First-principles data

calcium-ferrite-type CaGa2O4, (001) slab by DFT-r2SCAN => specific surface energy 1.31 J m⁻²
ScMgIr2 (space group P4/mmm) by DFT-r2SCAN => G-modulus 86 GPa, Young's modulus of elasticity 220 GPa
Ta4AlC3 MAX phase, (0001) slab by the study of adsorption in the RPA (on RPBE's orbitals and structures) => RPA energy of atop CO relative to its most stable non-atop site 0.16 eV
Fe13Si3 (space group Pm-3m) by DFT-r2SCAN => magnetic moment per atom 1.95 μB per atom